Simulation summary

Task: estimate the B3LYP-D4/C-PCM with 12 explicit outer waters result for aqueous [Cu(HO2)(H2O2)(O2)(H2O)] (square planar, triplet, ligand bound by 2 O and 1 OH, protonated at O ×2 and coordinated O; ligand, in any protonation state: peroxide) (remark: a ligand is largely a radical, so the oxidation state is only formal; a species may have a lower form; a species often fell apart among outer waters).
Answer: average Cu–O(ligand) bond length 1.978 angstrom, mean bond length from Cu to the ligand's OH 2.177 Å, average Cu–O$_w$ bond distance 1.984 angstrom, n$_{HB}$ donated to outer-shell waters 4 and H-bond count with outer waters (solute as acceptor) 5